PBE gives Ag6SiMoO8 [R3] (+2.25% biaxial strain in the (10-10) plane) a c of 10.32 Å, a D_calc of 5.839 g/cc, an average nearest-neighbor distance ⟨d_NN⟩ of 1.903 Å, a shortest bond length from O to its first coordination sphere of 1.663 Å, a distance from oxygen to the furthest atom in its first coordination sphere of 1.809 Å and a strain perpendicular to the (10-10) plane of -3.320 %.